Simulation summary

[RPBE + harmonic transition-state theory on rescaled rev-vdW-DF2 geometries and vibrations] inward sulfur diffusion at Mo3Si(110) (Si-terminated), 1.5 × 10¹⁴ S atoms/cm², migration from the most favorable site no deeper than 2.15 Å to the most favorable one 2.15–4.3 Å deep (remark: not checked against measurements; a host atom moved far off its site; metastable, as a structure with a displaced host atom lies lower): log₁₀(k/s⁻¹) at 200 °C = -14.2, log₁₀(k/s⁻¹) at 300 °C = -9.6, log₁₀(k/s⁻¹) at 400 °C = -6.3
[rev-vdW-DF2 + harmonic transition-state theory] outward O transport at the C49-TiSi2(021) surface terminated by Si, axes a < c < b, 1.2 O atoms/nm², from its most stable site up to 2.37 Å deep to that on the surface (remark: not checked against measurements; the real surface would probably be partly covered by its own adatoms; metastable, as a structure with a displaced host atom lies lower; the saddle leads to a state with a displaced host atom): log₁₀(k/s⁻¹) at 200 °C = 8.0, log₁₀(k/s⁻¹) at 300 °C = 8.8, log₁₀(k/s⁻¹) at 400 °C = 9.4
[transition-state theory on r2SCAN+rVV10] Si4O5N2 glass, reaction Si-O + HCl → Si-Cl + H-O of one molecule with one Si-O bond, at one Si–O–Si bridge of 94° chosen for a low-energy transition state and product, scissile bond 1.64 Å, 3 O and 1 N around the attacked Si, 2 Si around the leaving O (remark: not checked against measurements; a learned potential made the glass; may be several orders of magnitude too high; no tunnelling or back reaction): log10 of the first-order rate constant in s⁻¹ at 25 °C for a molecule adjacent to the bond = 2.8, common logarithm of the rate per bond in s⁻¹ at sorption equilibrium with 1 bar of gas at 25 °C = 2.7